Simulation summary

crystal & system & functional & remark & result \\
\hline
gas-phase reaction La(NEt2)3 → La(NHEt)(NEt2)2 + C2H4 & - & ωB97M(2)//PBE0-D3(BJ) & not checked against measurements & 298 K reaction enthalpy 84.6 kJ mol⁻¹ \\
Mo(PhMe)2 adsorbed on Mo(110) & - & rev-vdW-DF2 & this method missed its lab check & energy of adsorption (negative = exothermic) -2.06 eV; E_form (ref. Mo(s), CH4(g), H2(g)) 13.06 eV \\
an isolated pair of neutral Mg and Re atoms & lowest electronic state found, relative to the separate atoms & scalar-relativistic LDA & not checked against measurements; lacks spin-orbit coupling, which matters here & pair interaction energy at an interatomic distance of 1.5 Å 13.15 eV; pair interaction energy at an interatomic distance of 1.6 Å 8.785 eV; pair interaction energy at an interatomic distance of 1.8 Å 3.780 eV; pair interaction energy at an interatomic distance of 2 Å 1.466 eV; pair interaction energy at an interatomic distance of 2.2 Å 0.375 eV; pair interaction energy at an interatomic distance of 2.4 Å -0.197 eV \\
CH3C* on Si-terminated Mo5Si3(110) & - & RPBE//rev-vdW-DF2 & the same calculation in rev-vdW-DF2 missed its lab check & ΔEf [CH4(g)/H2(g) reference] 2.04 eV \\